Simulation summary

| Crystal | Space group | Functional | Result |
|---|---|---|---|
| LaCoGa$_{5}$ | P4/mmm | HSE06 | bulk elastic modulus 86 GPa |
| BeHg3S2Se2 | Fmm2 | B3PW91 | calculated energy band gap 1.3 eV |